Computed values

elementary step Al(C₂H₅)₃* → Al(C₂H₅)₂* + C₂H₅* over the Al/Ir termination of IrAl(110) after deposition of 3.9 Al atoms per nm², 1.02 nm² cell by rev-vdW-DF2 (remark: this method missed its lab check on clean surfaces' barriers; no saddle was found on the path; a reactant or product has no intact minimum) -> highest energy on the proposed pathway, relative to the vapour-phase reactant -1.75 eV
reaction Ir(C2H4)2(acac)* → Ir(C2H4)2* + acac* on Ir(211) precovered with 4.4 Al per nm², 1.82 nm² cell, acac: acetylacetonate by optB88-vdW//rev-vdW-DF2 (remark: the same calculation in rev-vdW-DF2 missed its lab check on clean surfaces' barriers; the barrier may be far too high, as the path may not begin at the reactant's lowest pose; no saddle was found on the path) -> highest energy on the proposed pathway, relative to the vapour-phase reactant -3.17 eV
decomposition of SiCl₄* to SiCl₃* and Cl* on the Sc/Si-terminated (010) surface of ScSi indexed with c < a < b by r2SCAN+rVV10//rev-vdW-DF2 (remark: the same calculation in rev-vdW-DF2 missed its lab check; it probably has a faster way to split; no saddle, as the path falls straight to the products; a reactant or product has no intact minimum) -> highest energy on the proposed pathway, relative to the vapour-phase reactant -0.41 eV
Cl transfer to the surface (Si₂Cl₆* → SiCl₂SiCl₃* + Cl*) on the Si-terminated (112) slab of tetragonal MoSi₂ with a preadsorbed Mo layer of 19.4 atoms nm⁻², 1.24 nm² cell by RPBE//rev-vdW-DF2 (remark: no saddle, as the path falls straight to the products; a reactant or product has no intact minimum; further bonds break past the saddle) -> highest energy on the proposed pathway, relative to the vapour-phase reactant -0.53 eV
the reaction SiH2I2* → SiH2I* + I* on Si-terminated C54-TiSi2(111) precovered with 4.4 CH3CH(CH3)O per nm², 1.36 nm² cell by RPBE//rev-vdW-DF2 (remark: the layer has a lower arrangement that the search missed; the surface itself rearranges; counts from the reactant's rearranged layer; the top may be too high, as its layer is in a higher form than the reactant's; the search may have missed a lower arrangement of the layer; getting through the layer probably has a higher barrier; no saddle, and the path may rise further) -> highest energy on the proposed pathway, relative to the vapour-phase reactant 2.55 eV
reaction AlH₃(N(CH₃)₃)* → AlH₃* + N(CH₃)₃* on Ru(0001) precovered with 13.8 Al per nm², 1.02 nm² cell by optB88-vdW//rev-vdW-DF2 (remark: the same calculation in rev-vdW-DF2 missed its lab check on clean surfaces' barriers; the surface itself rearranges; no saddle, as the path falls straight to the products) -> highest energy on the proposed pathway, relative to the vapour-phase reactant -0.65 eV
the reaction Si3H8* → SiH3SiH2* + SiH3* on Si-terminated NiSi2(111) precovered with 5.2 CH2CHCH2 per nm², 1.15 nm² cell by RPBE//rev-vdW-DF2 (remark: the layer has a lower arrangement that the search missed; the surface itself rearranges; the search may have missed a lower arrangement of the layer; no saddle, and the path may rise further) -> highest energy on the proposed pathway, relative to the vapour-phase reactant 3.42 eV
reaction CoCp(CO)2* → CoCp(CO)* + CO* on Co/Si-terminated CoSi(100) precovered with 2.6 N(CH3)2 per nm², 1.56 nm² cell by rev-vdW-DF2 (remark: this method missed its lab check on clean surfaces' barriers; no saddle, as the path falls straight to the products) -> highest energy on the proposed pathway, relative to the vapour-phase reactant -1.59 eV